rhombohedral Ra<sub>2</sub>LaSbO<sub>6</sub> (R-3, #148), same cell size and shape as Ra<sub>2</sub>LaBiO<sub>6</sub>; r2SCAN meta-GGA (remark: doubtful; without LO-TO splitting); highest optical phonon frequency at Γ 665 cm-1